DFT results

Formula, Space group, Case, Method, Remark, Result
bond scission in a free Zn(CF3)2 molecule to form Zn(CF3) and CF3, -, -, PBE0-D3(BJ)//ωB97X-D3(BJ), not checked against measurements, "bond strength (BDE, 0 K) 2.85 eV"
InAs (F-43m) with Si on 3.7% of the In sites (6.6×10²⁰ cm⁻³), -, "periodic array of neutral dopants, at the undoped r2SCAN+rVV10 lattice, site symmetry -43m", r2SCAN meta-GGA, not checked against measurements, average Si nearest-neighbor distance 2.430 Å; displacement of the Si atom from its ideal lattice site 0.00 Å; ⟨d_NN⟩ of the replaced atom in the pure host 2.634 Å
amorphous ternary oxide containing indium and zinc in a mole ratio of 1 to 3, -, "H atom (neighbours Zn at 1.64 Å (which has 3 O), Zn at 1.68 Å (2 O), Zn at 2.14 Å (4 O); nearest O at 2.50 and 2.55 Å) at an O vacancy holding one H (charge -1; as H on metal; the missing O was bonded to 1 In and 3 Zn; nearest metals Zn at 1.5 Å, Zn at 1.8 Å, In at 2.0 Å, Zn at 2.5 Å and Zn at 3.1 Å)", r2SCAN meta-GGA, "such values missed their lab check, which had only other elements; a learned potential made the glass; it may ionize in a larger cell; metals trap two of the electrons, and in HSE06 such forms are almost never as stable as charge +1", C_Q (e²qQ/h) of ²H 0.057 MHz; electric-field-gradient (EFG) asymmetry η 0.80
HF on AlN(0001) with 75% of top Al sites capped by OH and 25% by H2O, -, "coverage 1.00 per nm², reacted: split into F (unbound) and H (on O), 1 F-H bond opened", rev-vdW-DF2//r2SCAN+rVV10, "not checked against measurements; the slab has an unscreened polarization field; the surface is metastable, as it has a lower form; other products may be lower", energy change on reactive adsorption of the gas-phase molecule (negative if exothermic) -0.93 eV
gaseous TaF5(SMe2), -, -, PBE0-D3(BJ), -, magnitude of the dipole moment 4.97 D; energy of the highest-lying occupied molecular orbital -8.36 eV; calculated H-L gap 6.67 eV; zero-point vibrational energy (ZPVE) 233.8 kJ/mol; S°_298 477 J/(mol K); calculated harmonic wavenumber of the strongest IR absorption band 640 cm⁻¹
Hf2Si (dihafnium silicide), I4/mcm, Hf_Si–V_Si defect complex, DFT (PBEsol), the same calculation in r2SCAN missed its lab check on diffusion in compounds, "migration energy along the c axis 2.45 eV; E_a of diffusion along [001], formation energy included, stoichiometric material at 300 °C 7.69 eV; activation energy for c-axis migration, measured from the lowest-lying metastable configuration on the path 1.68 eV"
hydrolysis of the Si–F bond of Si(OH)3-F in water, -, "3 additional explicit water molecules, pure water, associative pathway, not the lowest one found", r2SCAN-D4/SMD//B3LYP-D4, this method missed its lab check, "ΔG‡(25 °C, largest rise from reactants or any earlier minimum) 68.0 kJ/mol"
CH3C(CH2)O* → CH2C(CH2)O* + H* on Ru(10-15), -, -, r2SCAN+rVV10//rev-vdW-DF2, not checked against measurements, energy of reaction with all species adsorbed separately -0.44 eV
amorphous InGaZnO4 generated with a cooling rate of 3 K/ps, -, "In atom (neighbours O at 2.11, 2.12, 2.15, 2.22, 2.24 and 2.42 Å; nearest metal Zn at 2.93 Å; 4.68 Å from the defect) at an O vacancy (charge +1; the missing O was bonded to 1 Ga and 3 Zn; nearest metals Ga at 1.9 Å, Zn at 2.1 Å, Zn at 2.8 Å, Zn at 3.1 Å and Ga at 3.3 Å)", HSE06 on r2SCAN geometries, a learned potential made the glass; it may ionize in a larger cell; this form is never the stable one in HSE06, spin-up minus spin-down s-electron count in the atomic PAW sphere 0.002 electrons; atomic p spin population (PAW sphere) 0.001 electrons; d-orbital spin population in the atom's PAW sphere 0.000 electrons
aq. reaction producing Si(OH)(CH3)3 + SiF3(OH) from Si(CH3)3(OSiF3) + H2O, -, "in pure water, 1 M undissociated molecules, continuum solvation only", PBE0-D3(BJ)/SMD//B3LYP-D4, checked against only a few measurements, ΔG of reaction (25 °C) 13.1 kJ/mol
a-SiO2 (4.1 OH/nm²), -, "reaction O-H* + HfCl4 → O-HfCl3* + HCl at a full inhibitor layer of 1,2,4-triazole (bound by triazole + OH* → C2H2N3* + H2O; 3.4 per nm²), less one molecule per cell,, supercell area 1.45 nm², p_gas = 10 Pa", transition-state theory on r2SCAN+rVV10, not checked against measurements; one patch of a glass that a learned potential made; the slab has a lower form; with estimated vibrations, "log10 of the first-order rate constant for desorption of the gaseous product in s⁻¹ at 250 °C 12.1; base-10 logarithm of the reactive sticking coefficient, 250 °C 0.0"
"β-Si3N4 (0001) surface with NH2 and NH densities of 6.0 and 6.0 nm⁻², respectively", -, "reaction N-H* + WCl5 → N-WCl4* + HCl (first ligand exchange), slab model with a 1.50 nm² lateral cell", transition-state theory on r2SCAN+rVV10, this method missed its lab check on barriers; a lower path may exist, "log k (base 10, s⁻¹) relative to an intermediate as the starting state, T = 100 °C 5.6; log k (base 10, s⁻¹) relative to an intermediate as the starting state, T = 200 °C 7.0; log k (base 10, s⁻¹) relative to an intermediate as the starting state, T = 300 °C 8.0; log k (base 10, s⁻¹) relative to an intermediate as the starting state, T = 400 °C 8.6"
C54 TiSi2(001) / 4 atomic planes of hcp Ti(0001) / C54 TiSi2(001) junction, -, "bottom/middle/top, coincidence cell of 7:19:7 surface cells, strained by ≤ 1.2%, close-packed rows at 11° (middle vs bottom) and 11° (top vs middle), c > b > a", PBEsol + Landauer transport, the same calculation in r2SCAN missed its lab check on sharp joins of pure metals; an idealized interface; its magnetic state is unsure; a lower structure may exist, spin-up specific resistance 7.30 fΩ m²; specific resistance for spin-down electrons 7.30 fΩ m²
MoO2(acac)/Mo(111) adsorption system, -, acac: acetylacetonate, optB88-vdW//rev-vdW-DF2, the same calculation in rev-vdW-DF2 missed its lab check, "energy of formation from Mo(s), CH4(g), H2O(g) and H2(g) -0.55 eV"
F-43m SiGe containing 8.7×10²⁰ cm⁻³ of Ga_Ge defects (3.7% of Ge sites), -, "ordered alloy, periodically repeated neutral dopants, lattice constants fixed at the undoped r2SCAN values, no SOC", r2SCAN meta-GGA, the same calculation in HSE06 missed its lab check, "calculated bandgap shift of the undoped host with the same number of holes and a uniform compensating background 0.019 eV; hole optical effective mass (undoped host, same hole concentration, jellium background) 0.326 m_e; unscreened plasma energy of the pristine host with as many holes and a uniform compensating background charge 1.92 eV"
substitutional Te at the Σ5(210)[001] symmetric tilt grain boundary in fcc Cu, -, "one tellurium atom for every 0.14 nm² of grain boundary, elongated normal to it at 0 K with transverse dimensions constrained, 30-site bicrystal of least width 3.6 Å, boundaries separated by 12 Å, strain based on the clean bicrystal's length, positive values tensile", RPBE, -, axial stress at an applied strain of 0% -9.8 GPa; axial stress at an applied strain of 3% -4.5 GPa; axial stress at an applied strain of 6% -0.2 GPa; axial stress at an applied strain of 9% 3.2 GPa; axial stress at an applied strain of 12% 5.8 GPa; axial stress at an applied strain of 15% 7.6 GPa
addition channel of the gas-phase WOCl4 + H2O reaction leading to W(OH)2Cl4, -, -, CCSD(T)//ωB97X-D3(BJ), not checked against measurements, ΔH of reaction at 298 K 26.2 kJ/mol
the gas-phase dissociative ionization e⁻ + SiF3(acac) → SiF2(acac)⁺ + F + 2 e⁻, -, acac: acetylacetonato, B2GP-PLYP-D3(BJ)//ωB97X-D3(BJ), not checked against measurements, minimum energy thermochemically required for the reaction at 0 K 11.24 eV
free-standing ML β-ZrNCl containing one Cl_Zr point defect, -, -, r2SCAN+rVV10 with spin–orbit coupling, the same atoms are lower as another defect; such values missed their lab check, ε(0/+) − E_v 0.35 eV; donor ionization energy (0/+) 1.85 eV; (+1/0) charge transition level relative to the vacuum level -6.60 eV; acceptor ionization energy (-/0) 0.68 eV; E_c − ε(-/0) 1.51 eV; (0/-1) charge transition level relative to the vacuum level -6.26 eV
amorphous In-Ga-Zn oxide (In:Ga:Zn = 1:3:2), -, "O atom (bonded to 2 Ga and 1 Zn; 3.31 Å from the defect) at an O vacancy (charge 0; the missing O was bonded to 2 In and 1 Ga; nearest metals In at 1.6 Å, Ga at 1.9 Å, In at 2.0 Å, Ga at 3.2 Å and Ga at 3.2 Å)", r2SCAN meta-GGA, not checked against measurements; a learned potential made the glass; with the core hole its sign may differ, initial-state oxygen 1s core-electron binding energy minus its mean value in the film without defects -0.51 eV; initial-state oxygen 1s core-electron binding energy minus that of the same atom without the defect 0.06 eV
reaction Al(N(CH3)2)2(Cp)* → Al(N(CH3)2)2* + (Cp)* on Al-terminated γ-TiAl(110), -, -, r2SCAN+rVV10//rev-vdW-DF2, this method puts whole depositions too far uphill; the slab's lower magnetic state isn't used, energy of reaction with all species adsorbed separately -0.24 eV
gas-phase dissociative ionization e⁻ + ZnCl2(PMe3) → ZnCl2 + PMe3⁺ + 2 e⁻, -, -, B2GP-PLYP-D3(BJ)//ωB97X-D3(BJ), not checked against measurements, minimum energy thermochemically required for the reaction at 0 K 8.79 eV
F interstitial in 4:1:1 (In:Ga:Zn) amorphous In-Ga-Zn oxide, -, "site occupied as fluoride at defect charge -1, F shared by two In cations 2.19 and 2.25 Å away, electron chemical potential at the CBM, ½F2 reference state", r2SCAN meta-GGA, a learned potential made the glass; not checked against measurements; one site in one model; includes a lasting rearrangement of the glass, "E_form, charge state -1 -2.79 eV"
polar orthorhombic (Pca21) Hf0.5Zr0.5O2 with Mg on 3.12% of the cation sites and compensating vacancies on 1.56% of the O sites, -, "(001) film with ε_xx = ε_yy = -3% in the film plane, one Zr16Hf15MgO63 SQS supercell, all polar units switched together via the tetragonal phase", r2SCAN+rVV10, -, average relative displacement of anions and cations on polarization reversal 0.579 Å; anion effective charge Z_eff averaged over its displacement -2.06 e
tetragonal polymorph of Hf0.5Zr0.5O2 (P42/nmc), -, "in-plane lattice fixed to the polar phase's (101) plane at 0% biaxial strain, most stable orientation of this phase, one Hf16Zr16O64 special quasirandom structure", r2SCAN meta-GGA, not checked against measurements, pseudocubic short-axis length 5.051 Å; intermediate edge length of the pseudocubic cell 5.083 Å; long-axis lattice parameter of the pseudocubic cell 5.221 Å
the 180° domain wall on (11-20) in wurtzite Al0.583In0.417N, -, "the armchair inversion boundary, one random arrangement of 240 sites", HSE06 on r2SCAN+rVV10 geometries, not checked against measurements, E_DW 257 mJ/m²; mean barrier for sideways motion of the flat domain wall by one step 313 mJ/m²
amorphous WO3 with 4.1 × 10¹⁴ OH/cm² (model of W native oxide), -, "reaction O-H* + Ru(acac)2(CO)2 → O-Ru(acac)(CO)2* + Hacac (Ru(acac)2(CO)2 = bis(acetylacetonato)dicarbonylruthenium), 1.46 nm² of surface per supercell", r2SCAN+rVV10, one patch of a glass that a learned potential made, product-state length of the newly formed Ru–O bond 2.06 Å
gas-phase dissociative ionization e⁻ + GeMe(SiH3) → Ge(SiH3)⁺ + CH3 + 2 e⁻, -, -, r2SCAN-D4//ωB97X-D3(BJ), not checked against measurements, minimum energy thermochemically required for the reaction at 0 K 10.16 eV
the gas-phase dissociation LuCl2⁺ → LuCl⁺ + Cl, -, -, ωB97M-V//ωB97X-D3(BJ), not checked against measurements, D(0 K) 4.62 eV
wurtzite BeO, P63mc, "interstitial F, charge -1", r2SCAN meta-GGA, -, interatomic separation r(F-Be) for the 3 Be atoms closest to F 1.58 Å; stretching force constant between fluorine and each of its 3 nearest beryllium atoms 6.2 eV/Å²; interatomic separation r(F-O) for the 3 O atoms closest to F 2.09 Å; stretching force constant between fluorine and each of its 3 nearest oxygen atoms 13.1 eV/Å²; 4th to 6th shortest F–O interatomic distance 2.12 Å; radial spring constant between fluorine and the 4th to 6th closest oxygen atoms 11.5 eV/Å²
GaAs (gallium arsenide), F-43m, "Mg_Ga at the As core of the 90° Shockley partial dislocation, Burgers vector 1/6⟨112⟩, line along ⟨110⟩, glide plane (111), core structure: glide set, with the double-period reconstruction, one defect per 16.0 Å of line", dielectric-dependent r2SCAN hybrid on r2SCAN geometries, "the same calculation in r2SCAN missed its lab check in Si; includes the potential of a charged line, which depends on the cell", "E_b to the dislocation (q = -1, E_b > 0 attractive) 0.78 eV"
2H-molybdenum ditelluride, -, N substituting for Te (N_Te), DD-RSH-CAM, this method missed its lab check, "maximum stable charge state, q_max 0.00 e; minimum stable charge state -1 e"